| crystal | symmetry | theory | result |
|---|---|---|---|
| ZnGa2TiN4 | Pc | r2SCAN meta-GGA | density 5.48 g/cm³; energy above competing phases 29 meV/atom; cohesive energy 4.70 eV/atom |
| CsKCu₂O₂ | Amm2, no. 38 | DD-r²SCANH with spin-orbit coupling | excess of the least direct gap over the band gap by DD-r2SCANH 0.06 eV |
| KCaBiF₆ | P6̄, no. 174 | r2SCAN meta-GGA | magnetic moment 0.00 μB per atom |
| ThSnSe | P4/nmm, no. 129 | DFT (PBEsol) | phonon-limited resistivity at 300 K 11.9 μΩ cm |
| Li2GeS3 | Cmc21 | HSE06 hybrid DFT | calculated least direct gap 3.77 eV |
| CaPbTi2O6 | Amm2 | r²SCAN+rVV10 | volume 12.4 Å³ per atom |
| AcCuPb | P63/mmc | r2SCAN meta-GGA | volume 28.2 Å³ per atom |
| Lu₂Ir₂Te | R3̄m, no. 166 | r2SCAN meta-GGA | spin polarisation of the current, negative for the minority spin 0.0 %; lowest plasma frequency of any direction 2.24 eV; highest plasma frequency of any direction 2.26 eV; resistivity times mean free path 42.7 10⁻¹⁶ Ω m²; resistivity times mean free path, along the best axis 35.5 10⁻¹⁶ Ω m²; resistivity times mean free path, along the worst axis 72.2 10⁻¹⁶ Ω m² |